Q: What does r²SCAN give for an O atom (bonded to 3 In; 3.81 Å from the defect) at two interstitial H from a split H2 (charge 0; as one H on metal and a hydroxyl; the metals nearest to either H are In at 1.8 Å, Ga at 2.6 Å, In at 2.7 Å, In at 2.7 Å and In at 2.8 Å) in indium gallium oxide (amorphous, 2 In per 1 Ga) (remark: not checked against measurements; a learned potential made the glass; with the core hole its sign may differ)?
A: The O 1s binding energy shift in the initial-state approximation, relative to the O mean in the pristine film is 0.07 eV and the O 1s binding energy shift in the initial-state approximation, relative to the same atom without the defect is 0.05 eV.

Q: What does harmonic transition-state theory on r²SCAN+rVV10//rev-vdW-DF2 give for the reaction cyclo[C(CH3)N(CH3)SiH2N(CH3)]* → SiH2N(C(CH3)(NCH3))(CH3)* on Ni/Si-terminated NiSi(010) (axes b < a < c) (remark: the same calculation in rev-vdW-DF2 missed its lab check on barriers)?
A: The log10 of the rate constant of the forward reaction in s⁻¹ at 200 °C is 8.2, the log10 of the rate constant of the forward reaction in s⁻¹ at 300 °C is 9.1, the log10 of the rate constant of the forward reaction in s⁻¹ at 400 °C is 9.7 and the log10 of the reverse rate constant in s⁻¹ at 300 °C is 7.5.

Task: estimate the r²SCAN-D4//ωB97X-D3(BJ) result for gaseous Al(OH)(Me-amd)2 (name: bis(N,N'-dimethylacetamidinato)(hydroxo)aluminium) (remark: not checked against measurements).
Answer: first vertical ionization energy 6.90 eV and adiabatic ionization energy 6.83 eV

Task: estimate the B2GP-PLYP-D3(BJ)//ωB97X-D3(BJ) result for gaseous Mg(SiMe3)2 (name: bis(trimethylsilyl)magnesium) (remark: not checked against measurements).
Answer: first vertical ionization energy 7.09 eV, adiabatic ionization energy 6.54 eV, adiabatic EA 0.46 eV and anion vertical electron detachment energy (VEDE) 1.08 eV

Q: What does PBEsol + Kubo-Greenwood give for randomly placed Ti atoms on Ta sites in Ta [Im-3m] (6.0 per 100 lattice sites, atoms at rest, averaged over directions) (remark: spin-orbit coupling, which is left out, would probably raise it)?
A: The residual electrical resistivity is 3.9 micro-ohm cm and the residual resistivity per unit defect concentration is 0.65 μΩ cm per % of sites.

Task: estimate the HSE06 on r²SCAN geometries result for a Zn atom (bonded to 3 O; 3.89 Å from the defect) at interstitial H (charge +1; as a hydroxyl; nearest metals Zn at 2.3 Å, Zn at 2.5 Å, In at 2.6 Å, In at 2.9 Å and Zn at 2.9 Å) in indium zinc oxide (amorphous, 1 In per 3 Zn) (remark: such values missed their lab check; a learned potential made the glass; includes a lasting rearrangement of the glass).
Answer: zinc-67 quadrupolar coupling C_Q 55.1 MHz

Q: What does transition-state theory on PBEsol give for a single Ta adatom at an A step (with a square microfacet) of Rh(111) (remark: the same calculation in r2SCAN+rVV10 missed its lab check on barriers; the adatom is metastable, as it's lower once it enters or rearranges the surface)?
A: The terrace hopping rate per path at 25 °C is 240000 s⁻¹, the terrace hopping rate per path at 100 °C is 6e+06 s⁻¹, the terrace hopping rate per path at 250 °C is 2.4e+08 s⁻¹ and the terrace hopping rate per path at 400 °C is 1.9e+09 s⁻¹.

Q: What does r²SCAN+rVV10 give for an isolated slab of 3 cation layers cut parallel to the (001) plane of β-Ga2O3 (space group C2/m) (Miller indices referred to a 12.2 × 3.0 × 5.8 Å cell, clean surface) (remark: not checked against measurements; it may have no barrier to the lower form; only metastable)?
A: The E − E_min (E_min: lowest energy found for this film) is 76 meV per cation and the magnitude of the vacuum-level offset between the two faces is 0.39 eV.

Task: estimate the r²SCAN+rVV10 result for the reaction Ga-O + NH3 → Ga-NH2 + H-O of one molecule with one Ga-O bond in a-InGaZnO4 (product state of a bond of 1.84 Å taken as typical, attacked Ga having 4 O neighbours, leaving O having 2 Ga and 1 Zn neighbours at 111° and 113° from the bond) (remark: a learned potential made the glass; other bonds change too; the attacked bond doesn't fully break).
Answer: net charge on the attacked Ga by Bader partitioning 1.91 e, Bader charge of the leaving oxygen -1.29 e, Bader charge of the nitrogen from the molecule -1.39 e and net Bader charge on the transferring H 0.60 e

Task: estimate the ωB97M-V/SMD//B3LYP-D4 result for hydrolytic Si–N scission by the acid H3O⁺(aq) in a SiF3-NHSiF3 cluster representing silicon nitride (3 additional explicit water molecules, 1 M etchant, associative mechanism) (remark: this method missed its lab check; probably too high, as the hydronium must stay beside the bond).
Answer: reactant complex (RC) electronic energy relative to infinitely separated reactants -25.0 kJ mol⁻¹, relative electronic energy of TS1 (Si–O bond forming, separated reactants = 0) -28.7 kJ mol⁻¹, electronic energy of the first intermediate (adduct) relative to the separated reactants -43.5 kJ mol⁻¹, electronic energy of the second transition state (hydrogen transfer) with respect to the isolated reactants -23.7 kJ mol⁻¹, ΔEel(separated reactants → adduct IM2) -40.6 kJ mol⁻¹ and ΔE(TS3, H transfer) relative to isolated reactants -18.2 kJ mol⁻¹

Q: What does LDA give for cubic zinc-blende ZnO with 8.33% of the cations substituted by Na and 8.33% by Sc (0 GPa, Zn40Na4Sc4O48 quasirandom supercell, single configuration) (remark: not checked against measurements)?
A: The unit-cell dimension a is 4.542 angstrom.

Task: estimate the r²SCAN with HSE06 band edges result for the point defect Rh_{Zn} in magnesium zinc selenide MgZn7Se8 [F-43m, cubic] (ordered alloy, Wyckoff position 4b, coordinated by 4 Se at an average distance of 2.47 Å).
Answer: ZPL position for electron capture by a center of charge +1 1.94 eV, reorganization energy for electron capture by the q = +1 defect 0.20 eV, ⟨ħω⟩ (e⁻ capture, initial q = +1) 25 meV, lower bound on the electron–phonon coupling strength (Huang–Rhys S) for electron capture at defect charge +1 8.0, configuration-coordinate crossing-point barrier for electron capture by the +1 charge state 3.89 eV and full width at half maximum of the emission band at 300 K for electron capture at charge +1 0.25 eV